Computed values

Compound; Space group; System; Theory; Remark; Result
dicobalt diphosphate (Co₂P₂O₇); P2₁/c; neutral oxygen vacancy defect (Vac_O) (site 3 of 4), 44-atom cell; DFT-r2SCAN; not the ground state; "total spin moment per cell 24 μ_B; highest spin moment of any atom 2.672 μ_B"
Ca₃Pd₇Ag₂; C2/m; neutral palladium vacancy defect (Vac_Pd) (7-fold site), 36-atom cell; DFT-HSE06; -; density of states within about 0.4 eV of the Fermi energy 0.271 states/eV per atom
Hf₂ZrTaSi₂; Fmm2; -; MACE-MPA-0 (machine-learned potential); -; frequency of the lowest Γ-point optical mode (negative values denote imaginary frequencies) 70.89 cm⁻¹
Mg3CuAl3Ge2; P-62m; -; DFT-PBEsol; -; bulk modulus B0 74 GPa
Zr₄NiCu; I422; -; DFT-PBEsol; -; density of states within about 0.2 eV of the Fermi energy 1.038 states/eV per atom
V3W3N4; P4mm; (110) surface, 8.2 Å film; DFT-HSE06; doubtful: it includes the strain energy of another functional's geometry; surface energy per unit area 1.82 J m-2
Nb₆PtAg; Pm3̄; copper substituting for platinum (Cu_Pt), 1 in 4; DFT-HSE06; -; density of states within about 0.4 eV of the Fermi energy 0.844 states/eV per atom
gamma-MoC; P-6m2; Ga substituting for Mo, 1 in 18; DFT-PBEsol; -; energy of substitution 4.24 eV